{"compound": "low-density non-crystalline InGaZnO4 (mass density 5.24 g/cm³)", "system": "O atom (bonded to 1 Ga and 2 Zn; 3.43 Å from the defect) at an O vacancy (charge 0; the missing O was bonded to 1 In and 3 Zn; nearest metals Zn at 1.8 Å, In at 1.9 Å, Zn at 2.3 Å and Zn at 2.7 Å)", "method": "LAK on r²SCAN geometries", "remark": "such values missed their lab check; a learned potential made the glass", "nuclear quadrupole coupling constant C_Q of ¹⁷O [MHz]": 4.60}